DFT results

formula, system, functional, transition-state Bader charge of the reacting W atom [e], transition-state Bader charge of the reacting O atom [e], transition-state Bader charge of the reacting Hf atom [e], transition-state Bader charge of the reacting C atom [e]
clean W(110), "reaction [C4H7O]* + HfCp2Me2 → Me* + [C4H7O]Hf(C5H5)2Me* (HfCp2Me2 = bis(cyclopentadienyl)dimethylhafnium) at a full inhibitor layer of butanal (bound by butanal → C4H7O* + ½ H2; 4.0 per nm²), less one molecule per cell,, 1.48 nm² cell", r²SCAN+rVV10, 0.52, -1.19, 2.15, -0.45